Simulation summary

At the DFT-r2SCAN level, SrPd2GeSi (P4/nmm) shows a permittivity at 633 nm (ε1) of -12 and a permittivity at 633 nm (ε2) of 10.

According to r2SCAN+rVV10, Ba₂NiAs₂ (C2/m, No. 12) has a permittivity at 633 nm (ε1) of 3.0 and a permittivity at 633 nm (ε2) of 12.

At the DFT-r2SCAN level, YAu4In (Cmmm) shows a permittivity at 633 nm (ε1) of -6.7 and a permittivity at 633 nm (ε2) of 21.

According to DFT-r2SCAN, YPd4Zn3 (R-3m) has a permittivity at 633 nm (ε1) of -9.2 and a permittivity at 633 nm (ε2) of 11.

According to DFT-r2SCAN, Mg14GaAl (Amm2) has a permittivity at 633 nm (ε1) of -34 and a permittivity at 633 nm (ε2) of 13.

At the DFT-r2SCAN level, Mn2FeNi (I-4m2) shows a permittivity at 633 nm (ε1) of 7.4 and a permittivity at 633 nm (ε2) of 23.

At the DFT-r2SCAN level, Sc₄Ir₂Al (R3̄m, No. 166) shows a permittivity at 633 nm (ε1) of 4.8 and a permittivity at 633 nm (ε2) of 13.

At the DFT-r2SCAN level, TiPdPtZn (I4̄m2, No. 119) shows a permittivity at 633 nm (ε1) of 8.3 and a permittivity at 633 nm (ε2) of 26.

According to DFT-r2SCAN, Hf5VSb2 (I4/mcm) has a permittivity at 633 nm (ε1) of 2.4 and a permittivity at 633 nm (ε2) of 22.

At the r2SCAN+rVV10 level, rocksalt europium sulfide shows a permittivity at 633 nm (ε1) of 2.8 and a permittivity at 633 nm (ε2) of 2.7.

According to DFT-r2SCAN, Hf₄Ir₅Zn (P4/mmm, No. 123) has a permittivity at 633 nm (ε1) of 2.3 and a permittivity at 633 nm (ε2) of 15.

According to DFT-r2SCAN, Hf₃Pd₁₂Cu (P4/mmm, No. 123) has a permittivity at 633 nm (ε1) of 23 and a permittivity at 633 nm (ε2) of 28.